DFT results

At the r2SCAN level, a neutral vacant nitrogen site (VN) (next to 2 Ta) in Ta3NbN4O4 (Cm) (36-atom supercell, elemental reference states) shows an energy of formation of 3.89 eV.
According to r2SCAN, a neutral nitrogen interstitial (N_i) in Mo2GaC MAX phase (32-atom supercell, elemental reference states) (remark: doubtful: it includes the strain energy of another functional's geometry) has an energy of formation of 0.23 eV.
At the MACE-MPA-0 (machine-learned potential) level, a neutral hydrogen interstitial (H_i) in diamond-cubic germanium (32-atom supercell, elemental reference states) shows an energy of formation of 1.16 eV.
At the rSCAN level, a neutral vacant silver site (VAg) (next to 7 Ag and 3 Se) in KAg3Se2 (C2/m) (36-atom supercell, elemental reference states) (remark: doubtful: it includes the strain energy of another functional's geometry) shows an energy of formation of 0.67 eV.
At the r2SCAN level, the neutral vacancy (VP) in phosphorus (Cmce) (48-atom supercell, elemental reference states) (remark: doubtful: it includes the strain energy of another functional's geometry) shows an energy of formation of 1.44 eV.
According to PET-OMat-S (machine-learned potential), neutral germanium on the aluminum site (GeAl) in NaAlGe (P4/nmm) (24-atom supercell, elemental reference states) has an energy of formation of 0.54 eV.
According to PBE, a neutral vacant sulfur site (VS) in nickel cobalt sulfide (I41/amd) (28-atom supercell, elemental reference states) has an energy of formation of 2.31 eV.
According to PBE, a neutral vacant phosphorus site (VP) (site 4 of 5) in Ga4AlP5 (Cm) (30-atom supercell, elemental reference states) has an energy of formation of 3.49 eV.
At the r2SCAN level, neutral tellurium on the silver site (TeAg) in silver indium telluride (R-3m) (28-atom supercell, elemental reference states) shows an energy of formation of 0.46 eV.
At the optB88-vdW level, a neutral vacant selenium site (VSe) (site 2 of 5) in Hf3SSe5 (Cm) (27-atom supercell, elemental reference states) (remark: doubtful: it includes the strain energy of another functional's geometry) shows an energy of formation of 3.62 eV.
At the PBE level, a neutral Si interstitial in FeB-type TiSi (Pnma) (32-atom cell, Ti-rich) shows an energy of formation of 5.37 eV.
At the LDA level, a neutral vacant indium site (VIn) in InGaS2 (Pmn21) (32-atom supercell, elemental reference states) (remark: doubtful: it includes the strain energy of another functional's geometry) shows an energy of formation of 3.38 eV.
According to r2SCAN, a neutral vacant sulfur site (VS) (site 1 of 3) in Zn5S3Se2 (Cm) (30-atom supercell, elemental reference states) has an energy of formation of 4.02 eV.
According to PBE, neutral germanium on the tin site (GeSn) in SnGeO4 (Pnc2) (24-atom supercell, elemental reference states) has an energy of formation of 0.00 eV.
Experiment gives Cr (bcc, Im-3m) a vacancy formation energy of 2.1 eV. According to r2SCAN, the neutral vacancy (VCr) in bcc chromium (32-atom supercell, elemental reference states) has an energy of formation of 3.17 eV.
At the r2SCAN+rVV10 level, a neutral N vacancy (next to 1 Ge and 3 Si) in SnGeSi4N8 (R3m) (28-atom cell, from the pure elements) (remark: doubtful: it includes the strain energy of another functional's geometry) shows an energy of formation of 4.10 eV.
According to LDA, a neutral vacant silicon site (VSi) (site 1 of 3) in Ge2Si3C5 (R3m) (40-atom supercell, elemental reference states) (remark: doubtful: it includes the strain energy of another functional's geometry) has an energy of formation of 6.12 eV.
According to PBE, neutral nitrogen on the carbon site (NC) in Ti4C3N (Pm-3m) (32-atom supercell, elemental reference states) (remark: doubtful: it includes the strain energy of another functional's geometry) has an energy of formation of -1.95 eV.
At the LDA level, a neutral As vacancy in rock-salt AlAs (Fm-3m) (54-atom cell, Al-rich) (remark: doubtful: it includes the strain energy of another functional's geometry) shows an energy of formation of 0.69 eV.
According to PBEsol, a neutral vacant titanium site (VTi) (site 1 of 3) in Ti3AlO6 (R3) (40-atom supercell, elemental reference states) has an energy of formation of 1.87 eV.
According to PBE, a neutral vacant silicon site (VSi) (site 4 of 4) in Ge2Si (P3m1) (36-atom simulation cell, Si-rich chemical potentials) has an energy of formation of 2.45 eV.
According to RPBE, a neutral vacant selenium site (VSe) in CdZn2S2Se (P3m1) (24-atom supercell, elemental reference states) (remark: doubtful: it includes the strain energy of another functional's geometry) has an energy of formation of 2.69 eV.
According to PBE, a neutral Sb vacancy in EuOs4Sb12 (Im-3) (34-atom cell, from the pure elements) has an energy of formation of 2.55 eV.
According to r2SCAN, neutral hafnium on the zirconium site (HfZr) in Hf3ZrN4 (Cm) (40-atom supercell, elemental reference states) (remark: doubtful: it includes the strain energy of another functional's geometry) has an energy of formation of 0.10 eV.